Within DFT-PBEsol, the neutral O interstitial in Al3In3P4Sb2 [No. 1] (24-atom supercell, referenced to the pure elements) is found to have a formation energy of -1.81 eV.
Within DFT-HSE06, the neutral Mg self-interstitial in ZnMgGe3O8 [No. 8] (26-atom supercell, referenced to the pure elements) (remark: doubtful: it includes the strain energy of another functional's geometry) is found to have a formation energy of 1.00 eV.
A neutral S vacancy (site 2 of 3) in ZrSnS3Te [P3m1] (24-atom cell, from the pure elements) was studied in MACE-MPA-0 (machine-learned potential) (remark: doubtful: it includes the strain energy of another functional's geometry), where its formation energy equals 1.36 eV.
Within BEEF-vdW, the neutral In vacancy in InTi3 [No. 225] (Ti-rich limit, 32-atom supercell) (remark: doubtful: it includes the strain energy of another functional's geometry) is found to have a formation energy of 2.15 eV.
Within rev-vdW-DF2, the neutral Te self-interstitial in Sn2BaTe3 [No. 26] (24-atom supercell, referenced to the pure elements) (remark: doubtful: it includes the strain energy of another functional's geometry) is found to have a formation energy of 1.02 eV.
A neutral W vacancy (next to 2 Se and 4 Te) in WMoSeTe3 [Pmm2] (24-atom cell, from the pure elements) was studied in rVV10, where its formation energy equals 2.60 eV.
The neutral Al vacancy (4-fold site) in Al3Zn4AuSr2 [No. 115] (40-atom supercell, referenced to the pure elements) was studied in MACE-MPA-0 (machine-learned potential), where its formation energy equals 0.80 eV.
Within SevenNet-0 (machine-learned potential), the neutral F interstitial in Al3GaIn2Sb6 [No. 115] (24-atom supercell, referenced to the pure elements) is found to have a formation energy of -2.97 eV.
The neutral Hf vacancy (14-fold site) in Zn3CuHf4 [No. 123] (32-atom supercell, referenced to the pure elements) was studied in DFT-r2SCAN, where its formation energy equals 1.99 eV.
The neutral As self-interstitial in Ta3As [No. 1] (As-rich limit, 32-atom supercell) was studied in PET-OMAD-S (machine-learned potential), where its formation energy equals 3.34 eV.
A neutral Hf interstitial in Hf2Zr2SSe7 [P3m1] (48-atom cell, from the pure elements) was studied in r2SCAN+D3(BJ), where its formation energy equals -0.82 eV.
Within DFT-r2SCAN, a neutral C-on-Si antisite (next to 1 C) in GeSi4C [Imm2] (30-atom cell, from the pure elements) is found to have a formation energy of 1.55 eV.
Within DFT-HSE06, a neutral Al vacancy (site 1 of 2) in Ti5Cu3Al2 [P3m1] (40-atom cell, from the pure elements) (remark: doubtful: it includes the strain energy of another functional's geometry) is found to have a formation energy of 2.28 eV.
The neutral Ge vacancy in LaKGeS4 [No. 4] (28-atom supercell, referenced to the pure elements) was studied in LAK (remark: doubtful: it includes the strain energy of another functional's geometry), where its formation energy equals 3.67 eV.
Within DFT-r2SCAN, a neutral O vacancy (site 1 of 4) in Sn2GeSiO8 [Imm2] (36-atom cell, from the pure elements) is found to have a formation energy of 4.25 eV.
The neutral Li vacancy in elpasolite-type FeLiK2F6 (40-atom supercell, referenced to the pure elements) was studied in DFT-HSE06 (remark: doubtful: it includes the strain energy of another functional's geometry), where its formation energy equals 7.22 eV.
Within vdW-DF-cx, the neutral H interstitial in PbAgSeF [No. 129] (32-atom supercell, referenced to the pure elements) (remark: doubtful: it includes the strain energy of another functional's geometry) is found to have a formation energy of 1.43 eV.
Within DFT-r2SCAN, the neutral Y self-interstitial in NiY6Sb2 [No. 189] (27-atom supercell, referenced to the pure elements) (remark: doubtful) is found to have a formation energy of 2.54 eV.
Within DFT-PBEsol, a neutral In vacancy in MgPd3In3 [R-3m] (28-atom cell, from the pure elements) (remark: doubtful) is found to have a formation energy of 1.59 eV.
Within AM05, the neutral Al vacancy (site 5 of 5) in Al5BN3As3 [No. 156] (48-atom supercell, referenced to the pure elements) (remark: doubtful: it includes the strain energy of another functional's geometry) is found to have a formation energy of -0.37 eV.
Within DFT-HSE06, the neutral Ta vacancy in AgTaS2 [No. 194] (32-atom supercell, referenced to the pure elements) (remark: doubtful: it includes the strain energy of another functional's geometry) is found to have a formation energy of 5.10 eV.
Within DFT-HSE06, neutral Al on the Ni site (site 1 of 2) in Al3CuNi2 [No. 11] (24-atom supercell, referenced to the pure elements) (remark: doubtful: it includes the strain energy of another functional's geometry) is found to have a formation energy of 2.31 eV.
Within DFT-r2SCAN, a neutral Se-on-Pb antisite (site 4 of 6) in Pb6SnSe4Te3 [Cm] (42-atom cell, from the pure elements) is found to have a formation energy of 2.40 eV.
A neutral Ti-on-Cu antisite in Hf2TiCu4Si4 [C2/m] (33-atom cell, from the pure elements) was studied in TM (remark: doubtful: it includes the strain energy of another functional's geometry), where its formation energy equals 0.64 eV.